First-principles data

- hexagonal La2O3 (P-3m1), Mn on La's site, charge -1, spin 5/2, about C3v symmetry: DD-PBE0 on HSE06 geometries net spin on all the La atoms 0.03 electrons, net spin on all the Mn atoms 4.65 electrons, net spin on all the O atoms 0.32 electrons